Relaxed structures from a DFT study of Ar on Rh's site at the 1/2⟨110⟩ edge dislocation in Rh (Fm-3m)

They can include metastable forms and reference structures, such as a clean host or a free molecule. Learned potentials proposed many of the starting structures, and made any amorphous part.

The defect in the dipole's cell (ArRh743), relaxed in PBEsol with the first 496 atoms held:
744
Lattice="41.6992 0 0 0.0692 26.1953 2.3156 0 0 9.2623" pbc="T T T"
Rh 36.153 1.019 0.745
Rh 14 1.176 0.719
Rh 38.925 1.153 0.724
Rh 0.006 1.285 0.7
Rh 11.214 1.309 0.691
Rh 2.791 1.379 0.671
Rh 5.601 1.407 0.656
Rh 8.422 1.389 0.664
Rh 22.491 7.32 0.716
Rh 25.157 7.276 0.715
Rh 27.825 7.275 0.715
Rh 30.493 7.317 0.715
Rh 19.832 7.403 0.717
Rh 33.156 7.396 0.716
Rh 17.188 7.516 0.725
Rh 35.806 7.503 0.72
Rh 38.43 7.634 0.739
Rh 30.628 0.792 0.788
Rh 33.389 0.894 0.767
Rh 14.578 7.658 0.751
Rh 12.017 7.824 0.811
Rh 41.007 7.792 0.788
Rh 1.848 7.905 0.868
Rh 4.384 7.889 0.949
Rh 9.481 7.899 0.9
Rh 6.939 7.875 0.963
Rh 7.033 3.547 1.344
Rh 12.718 3.399 1.441
Rh 1.308 3.503 1.411
Rh 9.903 3.521 1.391
Rh 4.162 3.551 1.354
Rh 23.738 2.932 1.529
Rh 26.478 2.904 1.532
Rh 29.216 2.93 1.529
Rh 31.953 3.004 1.519
Rh 18.252 3.119 1.499
Rh 34.696 3.109 1.502
Rh 37.447 3.234 1.481
Rh 15.493 3.253 1.474
Rh 40.213 3.371 1.452
Rh 29.138 9.481 1.477
Rh 31.776 9.541 1.483
Rh 34.407 9.638 1.492
Rh 37.022 9.764 1.509
Rh 13.395 9.936 1.548
Rh 39.62 9.91 1.537
Rh 34.248 16.243 1.51
Rh 36.844 16.389 1.54
Rh 0.509 10.043 1.577
Rh 3.093 10.103 1.615
Rh 5.663 10.103 1.632
Rh 8.229 10.099 1.623
Rh 10.809 10.058 1.59
Rh 39.457 16.518 1.558
Rh 0.388 16.619 1.567
Rh 3.026 16.684 1.574
Rh 5.665 16.708 1.577
Rh 8.304 16.691 1.575
Rh 5.607 5.671 1.94
Rh 2.731 5.662 2.002
Rh 8.459 5.662 1.965
Rh 11.401 5.601 2.108
Rh 16.992 5.339 2.244
Rh 35.967 5.327 2.25
Rh 14.24 5.472 2.208
Rh 38.702 5.452 2.223
Rh 41.498 5.583 2.156
Rh 30.432 11.698 2.241
Rh 7.062 25.436 2.25
Rh 22.426 5.138 2.272
Rh 25.132 5.09 2.277
Rh 27.836 5.09 2.277
Rh 30.541 5.136 2.273
Rh 19.714 5.225 2.262
Rh 33.25 5.219 2.264
Rh 33.052 11.78 2.257
Rh 35.662 11.901 2.276
Rh 38.263 12.043 2.299
Rh 12.157 12.201 2.336
Rh 40.862 12.181 2.328
Rh 32.866 18.359 2.256
Rh 35.438 18.519 2.309
Rh 38.056 18.652 2.33
Rh 1.667 18.846 2.336
Rh 40.704 18.763 2.335
Rh 4.334 18.893 2.336
Rh 7.002 18.897 2.336
Rh 9.669 18.858 2.336
Rh 34.92 25 2.33
Rh 37.693 25.135 2.309
Rh 12.598 25.284 2.283
Rh 40.458 25.262 2.287
Rh 1.52 25.368 2.266
Rh 4.286 25.429 2.251
Rh 9.834 25.385 2.261
Rh 1.765 12.274 2.36
Rh 4.365 12.309 2.383
Rh 6.959 12.308 2.386
Rh 9.555 12.281 2.368
Rh 32.139 24.871 2.355
Rh 37.538 1.086 3.05
Rh 12.607 1.247 3.021
Rh 40.314 1.221 3.028
Rh 1.398 1.339 3
Rh 4.191 1.401 2.976
Rh 7.014 1.404 2.972
Rh 9.82 1.358 2.991
Rh 23.824 7.293 3.031
Rh 26.491 7.27 3.03
Rh 29.16 7.291 3.031
Rh 21.16 7.357 3.032
Rh 31.826 7.352 3.031
Rh 34.484 7.447 3.033
Rh 18.507 7.456 3.035
Rh 15.878 7.583 3.05
Rh 37.122 7.566 3.042
Rh 31.704 13.924 3.019
Rh 34.305 14.039 3.05
Rh 29.246 0.758 3.112
Rh 32.009 0.839 3.093
Rh 34.77 0.955 3.071
Rh 13.291 7.742 3.093
Rh 39.725 7.71 3.074
Rh 0.58 7.864 3.14
Rh 36.904 14.182 3.078
Rh 39.507 14.319 3.099
Rh 0.423 14.427 3.116
Rh 10.9 14.44 3.12
Rh 3.044 14.491 3.131
Rh 5.663 14.512 3.139
Rh 8.281 14.496 3.134
Rh 36.52 20.767 3.131
Rh 39.245 20.887 3.111
Rh 0.26 20.987 3.099
Rh 2.967 21.057 3.092
Rh 5.671 21.086 3.089
Rh 8.376 21.067 3.091
Rh 3.115 7.908 3.229
Rh 10.748 7.88 3.169
Rh 33.753 20.635 3.176
Rh 5.66 7.875 3.282
Rh 8.213 7.888 3.255
Rh 2.727 3.541 3.696
Rh 5.598 3.55 3.658
Rh 8.47 3.543 3.677
Rh 11.318 3.47 3.736
Rh 25.108 2.911 3.847
Rh 27.847 2.91 3.847
Rh 30.584 2.962 3.841
Rh 19.627 3.06 3.824
Rh 33.324 3.054 3.827
Rh 16.875 3.184 3.803
Rh 36.07 3.17 3.808
Rh 14.108 3.325 3.774
Rh 38.828 3.302 3.783
Rh 41.604 3.441 3.75
Rh 27.818 9.467 3.79
Rh 30.457 9.506 3.795
Rh 33.093 9.586 3.803
Rh 35.717 9.698 3.815
Rh 38.323 9.835 3.837
Rh 14.689 9.859 3.846
Rh 32.954 16.171 3.806
Rh 35.545 16.317 3.842
Rh 1.567 23.199 3.843
Rh 9.782 23.215 3.841
Rh 4.304 23.256 3.836
Rh 7.043 23.263 3.835
Rh 12.102 10.006 3.884
Rh 40.914 9.983 3.872
Rh 1.802 10.084 3.913
Rh 4.38 10.106 3.942
Rh 6.945 10.101 3.946
Rh 9.517 10.087 3.924
Rh 38.149 16.457 3.866
Rh 40.77 16.573 3.879
Rh 1.706 16.656 3.886
Rh 4.346 16.701 3.892
Rh 6.985 16.704 3.892
Rh 9.623 16.667 3.887
Rh 32.239 22.713 3.938
Rh 35.018 22.852 3.903
Rh 37.778 22.985 3.877
Rh 40.526 23.104 3.858
Rh 9.921 5.642 4.338
Rh 4.181 5.672 4.271
Rh 7.027 5.668 4.258
Rh 1.252 5.631 4.398
Rh 15.623 5.404 4.545
Rh 12.839 5.542 4.488
Rh 40.089 5.519 4.515
Rh 23.779 5.109 4.591
Rh 26.484 5.084 4.593
Rh 29.188 5.107 4.591
Rh 21.071 5.178 4.583
Rh 31.895 5.173 4.585
Rh 18.355 5.279 4.57
Rh 34.607 5.27 4.573
Rh 37.33 5.388 4.554
Rh 31.743 11.733 4.564
Rh 34.359 11.836 4.581
Rh 36.964 11.971 4.602
Rh 39.562 12.115 4.629
Rh 34.145 18.441 4.602
Rh 36.742 18.589 4.638
Rh 39.378 18.711 4.65
Rh 36.308 25.068 4.635
Rh 39.076 25.2 4.614
Rh 0.14 25.319 4.592
Rh 11.216 25.34 4.587
Rh 2.901 25.405 4.573
Rh 5.673 25.44 4.565
Rh 8.449 25.417 4.569
Rh 0.464 12.235 4.659
Rh 10.856 12.248 4.668
Rh 3.066 12.298 4.689
Rh 5.662 12.311 4.703
Rh 8.256 12.3 4.695
Rh 0.334 18.808 4.651
Rh 3 18.874 4.652
Rh 5.669 18.9 4.652
Rh 8.336 18.883 4.652
Rh 30.748 24.82 4.686
Rh 33.53 24.933 4.658
Rh 0.006 1.285 5.331
Rh 11.214 1.309 5.322
Rh 2.791 1.379 5.302
Rh 5.601 1.407 5.287
Rh 8.422 1.389 5.295
Rh 22.491 7.32 5.347
Rh 25.157 7.276 5.346
Rh 27.825 7.275 5.346
Rh 30.493 7.317 5.347
Rh 19.832 7.403 5.348
Rh 33.156 7.396 5.347
Rh 30.628 0.792 5.419
Rh 33.389 0.894 5.398
Rh 36.153 1.019 5.376
Rh 14 1.176 5.35
Rh 38.925 1.153 5.355
Rh 17.188 7.516 5.356
Rh 35.806 7.503 5.351
Rh 38.43 7.634 5.37
Rh 14.578 7.658 5.382
Rh 12.017 7.824 5.443
Rh 41.007 7.792 5.419
Rh 33.005 13.975 5.351
Rh 35.604 14.11 5.38
Rh 38.204 14.253 5.405
Rh 40.813 14.378 5.423
Rh 1.733 14.465 5.44
Rh 9.59 14.474 5.443
Rh 37.885 20.829 5.435
Rh 40.603 20.94 5.42
Rh 1.614 21.026 5.41
Rh 9.729 21.04 5.409
Rh 4.32 21.077 5.406
Rh 7.023 21.083 5.405
Rh 1.848 7.905 5.5
Rh 9.481 7.899 5.531
Rh 4.354 14.506 5.452
Rh 6.972 14.509 5.454
Rh 32.336 20.574 5.542
Rh 35.145 20.702 5.464
Rh 4.384 7.889 5.58
Rh 6.939 7.875 5.594
Rh 1.308 3.503 6.042
Rh 7.033 3.547 5.975
Rh 9.903 3.521 6.022
Rh 4.162 3.551 5.985
Rh 18.252 3.119 6.13
Rh 34.696 3.109 6.133
Rh 37.447 3.234 6.112
Rh 15.493 3.252 6.105
Rh 12.718 3.399 6.072
Rh 40.213 3.371 6.083
Rh 29.138 9.481 6.108
Rh 31.776 9.541 6.114
Rh 34.407 9.638 6.123
Rh 37.022 9.764 6.14
Rh 34.248 16.243 6.141
Rh 5.673 23.266 6.15
Rh 23.738 2.932 6.16
Rh 26.478 2.904 6.163
Rh 29.216 2.93 6.161
Rh 31.953 3.004 6.15
Rh 13.395 9.936 6.179
Rh 39.62 9.91 6.169
Rh 0.509 10.043 6.208
Rh 3.093 10.103 6.246
Rh 10.809 10.058 6.221
Rh 36.844 16.389 6.171
Rh 39.457 16.518 6.189
Rh 0.388 16.619 6.198
Rh 3.026 16.684 6.205
Rh 5.665 16.708 6.208
Rh 8.304 16.691 6.206
Rh 33.633 22.782 6.235
Rh 36.4 22.92 6.205
Rh 39.153 23.047 6.183
Rh 0.198 23.155 6.166
Rh 2.935 23.233 6.154
Rh 8.413 23.245 6.153
Rh 11.152 23.174 6.163
Rh 5.663 10.103 6.263
Rh 8.229 10.099 6.254
Rh 2.731 5.662 6.633
Rh 5.607 5.671 6.571
Rh 8.459 5.662 6.597
Rh 11.401 5.601 6.739
Rh 14.24 5.472 6.839
Rh 41.498 5.583 6.787
Rh 22.426 5.138 6.903
Rh 25.132 5.09 6.908
Rh 27.836 5.09 6.908
Rh 30.541 5.136 6.904
Rh 19.714 5.225 6.893
Rh 33.25 5.219 6.895
Rh 16.992 5.339 6.875
Rh 35.967 5.327 6.881
Rh 38.702 5.452 6.854
Rh 30.432 11.698 6.872
Rh 33.052 11.78 6.888
Rh 35.662 11.901 6.907
Rh 38.263 12.043 6.93
Rh 32.866 18.359 6.887
Rh 35.438 18.519 6.94
Rh 37.693 25.135 6.94
Rh 12.598 25.284 6.914
Rh 40.458 25.262 6.919
Rh 1.52 25.368 6.897
Rh 4.286 25.429 6.883
Rh 7.062 25.436 6.881
Rh 9.834 25.385 6.892
Rh 12.157 12.201 6.967
Rh 40.862 12.181 6.959
Rh 1.765 12.274 6.991
Rh 4.365 12.309 7.014
Rh 6.959 12.308 7.017
Rh 9.555 12.281 6.999
Rh 38.056 18.652 6.961
Rh 1.667 18.846 6.967
Rh 40.704 18.763 6.967
Rh 4.334 18.893 6.967
Rh 7.002 18.897 6.967
Rh 9.669 18.858 6.967
Rh 32.139 24.871 6.986
Rh 34.92 25 6.961
Rh 1.398 1.339 7.631
Rh 4.191 1.401 7.607
Rh 7.014 1.404 7.603
Rh 9.82 1.358 7.622
Rh 31.704 13.924 7.65
Rh 29.246 0.758 7.742
Rh 32.009 0.839 7.724
Rh 34.77 0.955 7.702
Rh 37.538 1.086 7.681
Rh 12.607 1.247 7.652
Rh 40.314 1.221 7.659
Rh 23.824 7.293 7.662
Rh 26.491 7.27 7.661
Rh 29.16 7.291 7.662
Rh 21.16 7.357 7.663
Rh 31.826 7.352 7.662
Rh 34.484 7.447 7.663
Rh 18.507 7.456 7.666
Rh 15.878 7.583 7.681
Rh 37.122 7.566 7.673
Rh 13.291 7.742 7.723
Rh 39.725 7.71 7.705
Rh 34.305 14.039 7.682
Rh 36.904 14.182 7.709
Rh 39.507 14.319 7.73
Rh 0.423 14.427 7.747
Rh 39.245 20.887 7.742
Rh 0.26 20.987 7.73
Rh 2.967 21.057 7.723
Rh 5.671 21.086 7.721
Rh 8.376 21.067 7.722
Rh 0.58 7.864 7.771
Rh 10.748 7.88 7.8
Rh 10.9 14.44 7.751
Rh 3.044 14.491 7.762
Rh 5.663 14.512 7.77
Rh 8.281 14.496 7.765
Rh 33.753 20.635 7.808
Rh 36.52 20.767 7.763
Rh 3.115 7.909 7.86
Rh 5.66 7.875 7.913
Rh 8.213 7.888 7.885
Rh 2.727 3.541 8.327
Rh 5.598 3.55 8.288
Rh 8.47 3.543 8.308
Rh 16.874 3.183 8.434
Rh 36.07 3.17 8.439
Rh 14.108 3.325 8.405
Rh 38.828 3.302 8.414
Rh 41.604 3.441 8.381
Rh 11.318 3.469 8.366
Rh 27.818 9.467 8.421
Rh 30.457 9.506 8.426
Rh 33.093 9.586 8.434
Rh 35.717 9.698 8.446
Rh 32.954 16.171 8.437
Rh 25.108 2.911 8.478
Rh 27.847 2.91 8.478
Rh 30.584 2.962 8.472
Rh 19.627 3.06 8.455
Rh 33.324 3.054 8.457
Rh 38.323 9.835 8.468
Rh 14.689 9.859 8.477
Rh 12.102 10.006 8.515
Rh 40.914 9.983 8.503
Rh 1.802 10.084 8.544
Rh 35.545 16.317 8.473
Rh 38.149 16.457 8.497
Rh 40.77 16.573 8.51
Rh 1.706 16.656 8.517
Rh 4.346 16.701 8.523
Rh 6.985 16.704 8.523
Rh 9.623 16.667 8.518
Rh 35.018 22.852 8.534
Rh 37.778 22.985 8.508
Rh 40.526 23.104 8.489
Rh 1.567 23.199 8.474
Rh 9.782 23.215 8.472
Rh 4.304 23.256 8.467
Rh 7.043 23.263 8.466
Rh 4.38 10.106 8.573
Rh 6.945 10.101 8.577
Rh 9.517 10.087 8.555
Rh 32.239 22.713 8.569
Rh 4.181 5.672 8.902
Rh 7.027 5.668 8.889
Rh 1.251 5.631 9.029
Rh 9.921 5.642 8.969
Rh 12.839 5.542 9.119
Rh 40.089 5.519 9.145
Rh 23.779 5.109 9.221
Rh 26.484 5.084 9.224
Rh 29.188 5.107 9.222
Rh 21.071 5.178 9.214
Rh 31.895 5.173 9.216
Rh 18.355 5.279 9.201
Rh 34.607 5.27 9.204
Rh 15.623 5.404 9.176
Rh 37.33 5.388 9.185
Rh 31.743 11.733 9.195
Rh 34.359 11.836 9.212
Rh 36.964 11.971 9.233
Rh 34.145 18.441 9.233
Rh 39.076 25.2 9.245
Rh 0.14 25.319 9.223
Rh 11.216 25.34 9.218
Rh 2.901 25.405 9.204
Rh 5.673 25.44 9.196
Rh 8.449 25.417 9.2
Rh 39.562 12.115 9.259
Rh 0.464 12.235 9.29
Rh 10.856 12.248 9.299
Rh 3.066 12.298 9.32
Rh 5.662 12.311 9.334
Rh 8.256 12.3 9.326
Rh 36.742 18.589 9.269
Rh 39.378 18.711 9.28
Rh 0.334 18.808 9.282
Rh 3 18.874 9.282
Rh 5.669 18.9 9.283
Rh 8.336 18.883 9.282
Rh 30.748 24.82 9.317
Rh 33.53 24.933 9.288
Rh 36.308 25.068 9.266
Rh 33.005 13.975 9.982
Rh 35.604 14.11 10.011
Rh 38.204 14.253 10.035
Rh 1.614 21.026 10.041
Rh 9.729 21.04 10.04
Rh 4.32 21.078 10.036
Rh 7.023 21.083 10.036
Rh 40.813 14.378 10.054
Rh 1.733 14.465 10.071
Rh 4.354 14.506 10.083
Rh 6.972 14.509 10.085
Rh 9.59 14.474 10.074
Rh 35.145 20.702 10.095
Rh 37.885 20.829 10.066
Rh 40.603 20.94 10.051
Rh 32.336 20.574 10.173
Rh 36.4 22.92 10.836
Rh 39.153 23.047 10.813
Rh 0.198 23.155 10.796
Rh 2.935 23.233 10.785
Rh 8.413 23.245 10.784
Rh 11.152 23.174 10.794
Rh 5.673 23.266 10.781
Rh 33.633 22.782 10.866
Rh 16.774 1.039 0.744
Rh 25.087 0.74 0.798
Rh 27.866 0.741 0.801
Rh 22.316 0.8 0.781
Rh 19.549 0.902 0.763
Rh 29.077 16.063 1.43
Rh 20.999 3.009 1.516
Rh 21.223 9.543 1.487
Rh 23.86 9.481 1.479
Rh 26.499 9.461 1.474
Rh 18.596 9.645 1.498
Rh 15.986 9.781 1.517
Rh 21.355 16.085 1.497
Rh 31.66 16.115 1.467
Rh 18.785 16.256 1.508
Rh 16.181 16.403 1.545
Rh 13.568 16.534 1.561
Rh 10.941 16.633 1.568
Rh 25.233 18.297 2.086
Rh 27.79 18.279 2.092
Rh 22.576 11.696 2.243
Rh 25.195 11.661 2.23
Rh 27.812 11.66 2.23
Rh 22.693 18.247 2.213
Rh 30.327 18.259 2.168
Rh 19.956 11.779 2.262
Rh 17.35 11.912 2.281
Rh 14.753 12.063 2.307
Rh 20.116 18.345 2.338
Rh 17.581 18.533 2.329
Rh 14.97 18.668 2.338
Rh 12.328 18.779 2.337
Rh 18.145 25.014 2.329
Rh 15.367 25.155 2.306
Rh 23.727 24.792 2.377
Rh 26.555 24.774 2.395
Rh 29.358 24.786 2.381
Rh 20.937 24.878 2.353
Rh 15.389 1.106 3.047
Rh 21.311 13.913 3.031
Rh 23.912 13.869 2.993
Rh 26.506 13.856 2.978
Rh 29.103 13.867 2.989
Rh 26.475 0.732 3.114
Rh 20.934 0.845 3.088
Rh 23.701 0.762 3.106
Rh 18.166 0.966 3.068
Rh 18.711 14.043 3.056
Rh 16.115 14.196 3.083
Rh 13.513 14.336 3.103
Rh 16.514 20.785 3.14
Rh 13.792 20.906 3.114
Rh 11.082 21.004 3.099
Rh 19.281 20.652 3.208
Rh 22.169 20.537 3.286
Rh 30.878 20.529 3.298
Rh 25.141 20.513 3.409
Rh 27.968 20.498 3.403
Rh 25.228 16.062 3.732
Rh 27.793 16.06 3.733
Rh 22.37 2.965 3.838
Rh 22.541 9.507 3.798
Rh 25.18 9.466 3.792
Rh 19.908 9.59 3.807
Rh 17.289 9.71 3.821
Rh 22.653 16.071 3.777
Rh 30.369 16.078 3.762
Rh 20.066 16.164 3.821
Rh 17.475 16.323 3.848
Rh 14.875 16.471 3.87
Rh 12.255 16.588 3.881
Rh 20.826 22.725 3.937
Rh 18.025 22.871 3.91
Rh 15.268 23.006 3.88
Rh 12.521 23.125 3.857
Rh 23.666 22.632 3.975
Rh 26.56 22.628 4.02
Rh 29.415 22.626 3.988
Rh 23.977 18.279 4.413
Rh 26.521 18.292 4.389
Rh 29.063 18.262 4.438
Rh 26.503 11.655 4.544
Rh 29.122 11.674 4.55
Rh 21.427 18.298 4.525
Rh 31.596 18.293 4.531
Rh 21.266 11.739 4.565
Rh 23.886 11.673 4.551
Rh 18.651 11.841 4.587
Rh 16.05 11.985 4.609
Rh 13.455 12.137 4.637
Rh 18.866 18.445 4.621
Rh 16.278 18.601 4.646
Rh 16.753 25.087 4.633
Rh 13.98 25.223 4.611
Rh 13.652 18.727 4.653
Rh 10.999 18.823 4.652
Rh 22.331 24.825 4.683
Rh 25.133 24.77 4.7
Rh 27.959 24.771 4.706
Rh 19.538 24.943 4.655
Rh 22.612 13.888 5.326
Rh 25.212 13.86 5.296
Rh 27.805 13.857 5.296
Rh 30.404 13.888 5.318
Rh 25.09 0.743 5.429
Rh 27.864 0.739 5.43
Rh 22.316 0.798 5.414
Rh 19.551 0.901 5.395
Rh 16.779 1.034 5.373
Rh 20.009 13.975 5.359
Rh 17.411 14.118 5.383
Rh 14.814 14.269 5.409
Rh 12.207 14.394 5.427
Rh 15.154 20.848 5.441
Rh 12.438 20.958 5.422
Rh 17.894 20.718 5.475
Rh 20.756 20.589 5.572
Rh 23.696 20.527 5.659
Rh 26.548 20.501 5.729
Rh 29.408 20.503 5.685
Rh 26.513 16.063 6.046
Rh 20.998 3.009 6.147
Rh 21.224 9.543 6.117
Rh 23.861 9.481 6.109
Rh 26.499 9.462 6.105
Rh 18.595 9.645 6.128
Rh 15.987 9.781 6.148
Rh 21.362 16.124 6.121
Rh 23.948 16.062 6.067
Rh 29.08 16.063 6.061
Rh 31.661 16.115 6.099
Rh 18.771 16.24 6.15
Rh 16.179 16.4 6.177
Rh 13.567 16.534 6.192
Rh 10.94 16.633 6.2
Rh 19.427 22.789 6.233
Rh 16.65 22.936 6.207
Rh 13.895 23.067 6.184
Rh 25.118 22.63 6.319
Rh 27.986 22.621 6.327
Rh 22.256 22.685 6.271
Rh 30.836 22.656 6.276
Rh 22.727 18.28 6.706
Rh 25.244 18.291 6.699
Rh 27.794 18.283 6.719
Rh 20.16 18.349 6.846
Rh 30.329 18.261 6.801
Rh 22.574 11.693 6.874
Rh 25.192 11.666 6.863
Rh 27.812 11.661 6.861
Rh 19.958 11.774 6.892
Rh 17.352 11.918 6.915
Rh 14.753 12.062 6.938
Rh 17.596 18.527 6.943
Rh 15.366 25.155 6.938
Rh 14.973 18.667 6.963
Rh 12.33 18.779 6.969
Rh 23.734 24.797 7.011
Rh 26.547 24.766 7.02
Rh 29.357 24.786 7.013
Rh 20.931 24.883 6.98
Rh 18.146 25.012 6.959
Rh 23.915 13.86 7.623
Rh 26.509 13.855 7.61
Rh 29.103 13.867 7.621
Rh 26.48 0.738 7.748
Rh 20.934 0.845 7.721
Rh 23.701 0.763 7.738
Rh 18.164 0.966 7.701
Rh 15.391 1.105 7.678
Rh 21.31 13.92 7.655
Rh 18.706 14.027 7.684
Rh 16.113 14.196 7.714
Rh 13.513 14.337 7.735
Rh 13.797 20.905 7.745
Rh 11.083 21.003 7.73
Rh 19.281 20.635 7.806
Rh 16.519 20.782 7.771
Rh 30.879 20.53 7.931
Rh 22.288 20.641 7.871
Rh 25.11 20.506 8.029
Rh 27.967 20.497 8.036
Rh 22.541 9.506 8.429
Rh 25.18 9.466 8.422
Rh 19.908 9.588 8.438
Rh 20.063 16.128 8.44
Rh 22.655 16.055 8.387
Rh 25.228 16.06 8.363
Rh 27.792 16.06 8.365
Rh 30.367 16.081 8.395
Rh 22.369 2.967 8.469
Rh 17.288 9.709 8.451
Rh 17.48 16.324 8.477
Rh 14.877 16.471 8.501
Rh 12.257 16.59 8.513
Rh 18.038 22.865 8.535
Rh 15.272 23.003 8.51
Rh 12.522 23.124 8.488
Rh 26.548 22.623 8.645
Rh 29.416 22.625 8.62
Rh 20.825 22.727 8.561
Rh 23.72 22.66 8.64
Rh 23.975 18.272 9.043
Rh 26.502 18.29 9.023
Rh 29.05 18.262 9.068
Rh 21.265 11.735 9.199
Rh 23.885 11.671 9.184
Rh 26.503 11.656 9.176
Rh 29.122 11.674 9.181
Rh 18.651 11.837 9.22
Rh 16.05 11.985 9.241
Rh 31.595 18.295 9.163
Ar 21.463 18.563 9.19
Rh 13.981 25.221 9.242
Rh 13.455 12.137 9.268
Rh 18.862 18.432 9.251
Rh 16.294 18.602 9.274
Rh 13.668 18.727 9.285
Rh 11 18.823 9.283
Rh 22.331 24.828 9.31
Rh 25.147 24.784 9.339
Rh 27.956 24.769 9.334
Rh 19.538 24.946 9.287
Rh 16.755 25.084 9.263
Rh 25.209 13.859 9.93
Rh 27.803 13.859 9.928
Rh 30.403 13.889 9.949
Rh 22.611 13.885 9.955
Rh 20.009 13.973 9.988
Rh 17.414 14.12 10.017
Rh 14.817 14.271 10.041
Rh 12.207 14.394 10.058
Rh 17.895 20.716 10.107
Rh 15.153 20.846 10.072
Rh 12.437 20.956 10.051
Rh 20.632 20.674 10.218
Rh 29.404 20.503 10.317
Rh 23.742 20.514 10.35
Rh 26.547 20.501 10.357
Rh 23.926 16.079 10.681
Rh 26.505 16.065 10.677
Rh 16.646 22.938 10.838
Rh 13.895 23.066 10.814
Rh 22.259 22.658 10.898
Rh 30.835 22.656 10.907
Rh 19.415 22.807 10.877
Rh 25.138 22.643 10.967
Rh 27.982 22.622 10.955
